DFT results

compound & space group & case & theory & result \\
\hline
MnCu$_{3}$Al$_{4}$ & No. 123 & neutral $\mathrm{V_{Al}}$ center (14-fold site), 32-atom supercell & r²SCAN & D(E) averaged from about 0.4 eV below to about 0.4 eV above E$_{F}$ 0.290 states/eV per atom; spin polarisation of the electronic states near the Fermi level -8.93 %; total spin magnetic moment of the cell 12.24 μ_B; largest local spin magnetic moment μ$_{spin}$ 3.252 μ_B \\
Pd$_{7}$B$_{3}$ & No. 186 & neutral $\mathrm{V_{Pd}}$ center (site 3 of 3), 40-atom supercell & r²SCAN & D(E) averaged from about 0.4 eV below to about 0.4 eV above E$_{F}$ 0.324 states/eV per atom \\
TiIr$_{3}$ & No. 194 & $\mathrm{Mo_{Ti}}$ center, site fraction 1/6 & HSE & D(E) averaged from about 0.4 eV below to about 0.4 eV above E$_{F}$ 0.465 states/eV per atom \\
HfCoIn5 & P4/mmm & neutral Co vacancy, 28-atom cell & GGA-PBEsol & D(E) averaged from about 0.4 eV below to about 0.4 eV above E$_{F}$ 0.488 states/eV per atom \\
La$_{5}$Ge$_{2}$Te & No. 69 & neutral $\mathrm{V_{Ge}}$ center, 32-atom supercell & r²SCAN & D(E) averaged from about 0.4 eV below to about 0.4 eV above E$_{F}$ 1.083 states/eV per atom \\
perovskite SrFeO$_{3}$ & - & $\mathrm{N_{O}}$ center, site fraction 1/24 & r²SCAN & D(E) averaged from about 0.4 eV below to about 0.4 eV above E$_{F}$ 0.197 states/eV per atom; spin polarisation of the electronic states near the Fermi level -0.07 %; total spin magnetic moment of the cell 30.35 μ_B; largest local spin magnetic moment μ$_{spin}$ 3.259 μ_B \\
RhAl$_{5}$ & No. 140 & neutral $\mathrm{V_{Al}}$ center (2-fold site), 48-atom supercell & HSE & D(E) averaged from about 0.4 eV below to about 0.4 eV above E$_{F}$ 0.293 states/eV per atom \\
TaNb2WS8 & Pmm2 & P substituting for S (next to 1 Nb and 2 Ta), 1 in 16 & HSE & D(E) averaged from about 0.4 eV below to about 0.4 eV above E$_{F}$ 0.369 states/eV per atom \\